compound	method	remark	further energy gain over its best ordinary site (at a site where it displaces an atom of the sheet, at coarser settings) [eV]
one B atom on free-standing pristine monolayer 1H-WS2	r2SCAN+rVV10	not checked against measurements	1.25
single C atom interacting with a perfect free-standing monolayer of 1H-WS₂	r2SCAN+rVV10	not checked against measurements	1.73